{"compound": "AgBi2O4", "space_group": "P4/ncc", "method": "HSE06 hybrid DFT", "calculated band-gap energy [eV]": 1.8}
{"compound": "B12In2Ti7", "space_group": "No. 187", "method": "r2SCAN meta-GGA", "volumetric mass density [g/cc]": 5.36, "energy above the lowest-energy combination of other phases [meV/atom]": 27, "cohesive energy (E_coh) [eV per atom]": 6.30, "density of states at the Fermi level [per eV per atom]": 0.26}
{"compound": "Cu5Zr12N18", "space_group": "P-62m", "system": "(10-10) surface", "method": "r2SCAN meta-GGA", "surface energy [J/m²]": 1.7}
{"compound": "BiPt6Sn", "space_group": "No. 139", "method": "r2SCAN meta-GGA", "atomic volume [Å^3/atom]": 19}
{"compound": "thulium oxysulfide", "space_group": "No. 164", "method": "r2SCAN+rVV10", "remark": "4f moments left out", "magnetic moment per atom [μ_B/atom]": 0.0}
{"compound": "K4S3SeSi", "space_group": "No. 218", "method": "HSE06 hybrid DFT", "calculated smallest direct gap [eV]": 4.12, "calculated Eg (with SOC) [eV]": 4.04}
{"compound": "PdAlIrSiTe2", "space_group": "P21/c", "method": "r2SCAN+rVV10", "magnetic moment per atom [μ_B/atom]": 0.0}
{"compound": "KN4SrTaTi", "space_group": "No. 129", "method": "HSE06 hybrid DFT", "calculated band-gap energy [eV]": 0.0}